Calculated properties

formula	symmetry	case	functional	result
TaGaO$_4$	No. 65	[100] axis strained uniaxially by +3%	r2SCAN meta-GGA	energy relative to the unstrained cell 16.17 meV/atom; uniaxial stress, positive in tension 15.71 GPa
B$_2$NP	No. 26	+1.2% (001) biaxial strain	DFT-LDA	energy relative to the unstrained cell 4.693 meV/atom; mean in-plane stress, positive in tension 7.449 GPa
ZnAg$_2$SiS$_4$	No. 31	+2% (001) biaxial strain	GGA-PBEsol	energy relative to the unstrained cell 5.674 meV/atom; mean in-plane stress, positive in tension 2.224 GPa
TiCsO$_6$Cl	No. 149	+2.4% (0001) biaxial strain	r2SCAN-L	energy relative to the unstrained cell 11.35 meV/atom; mean in-plane stress, positive in tension 5.080 GPa
ordered MgHf$_{0.5}$Ti$_{0.5}$N$_2$	No. 10	[001] axis strained uniaxially by +1.5%	GGA-PBEsol	energy relative to the unstrained cell 2.979 meV/atom; uniaxial stress, positive in tension 6.249 GPa
Bi$_2$Ca$_2$Sr$_2$S	No. 139	[001] axis strained uniaxially by -1.5%	PET-MAD-S 1.6 (machine-learned potential)	energy relative to the unstrained cell 2.091 meV/atom; uniaxial stress, positive in tension -1.309 GPa
ordered In$_{0.25}$Al$_{0.75}$Sb$_{0.5}$P$_{0.5}$	No. 156	[1-100] axis strained uniaxially by +0.5%	revTPSS	energy relative to the unstrained cell 0.143 meV/atom; uniaxial stress, positive in tension 0.428 GPa
HgAg$_2$GeSe$_2$Te$_2$	No. 42	[100] axis strained uniaxially by -3%	r2SCAN+D3(BJ)-ATM	energy relative to the unstrained cell 2.872 meV/atom; uniaxial stress, positive in tension -1.072 GPa